DFT results

formula & space group & case & functional & remark & energy of substitution [eV] \\
\hline
rhombohedral manganese carbodiimide & #166 & As substituting for N (As_N), 1 in every 16 substituted & PBEsol & - & 3.21 \\
tetragonal ZrNbV2Ge2 & #99 & Cr substituting for Nb (Cr_Nb), 1 in every 4 substituted & mBEEF & doubtful: it includes the strain energy of another functional's geometry & 1.56 \\
monoclinic Ca3Ir2Si4 & #12 & Ta substituting for Ca (Ta_Ca) (8-fold site), 1 in every 9 substituted & AM05 & doubtful: it includes the strain energy of another functional's geometry & 1.80 \\
cubic hafnium pyrovanadate & #205 & Lu substituting for Hf (Lu_Hf), 1 in every 4 substituted & HSE06 & doubtful: it includes the strain energy of another functional's geometry & 3.52 \\
rhombohedral HfNi4Al3 & #166 & Si substituting for Al (Si_Al) (8-fold site), 1 in every 12 substituted & HSE06 & doubtful: it includes the strain energy of another functional's geometry & 0.50 \\
monoclinic ZnAl2SnN4 & #6 & In substituting for Sn (In_Sn), 1 in every 4 substituted & MACE-MPA-0 (machine-learned potential) & - & 0.69 \\
Mn2CoGe & F-43m & Bi substituting for Co, 1 in 8 & r²SCAN & doubtful: the run may have ended in a false, metastable or unconverged electronic or spin state & 2.68 \\
hexagonal LaAuAs & #194 & Sn substituting for As (Sn_As), 1 in every 8 substituted & r2SCAN+SOC & - & 0.66 \\
rhombohedral Ba6RhPd2Au & #146 & Pt substituting for Rh (Pt_Rh), 1 in every 4 substituted & r²SCAN & - & -1.40 \\
cubic magnesium peroxide & - & Te substituting for Mg (Te_Mg), 1 in every 16 substituted & PBEsol & - & 8.13 \\
monoclinic PtPdTe2Se2 & #14 & Cl substituting for Se (Cl_Se), 1 in every 8 substituted & HSE06 & doubtful: it includes the strain energy of another functional's geometry & -0.38 \\
orthorhombic magnesium tetraboride & #62 & Lu substituting for Mg (Lu_Mg), 1 in every 8 substituted & r²SCAN & - & -0.62 \\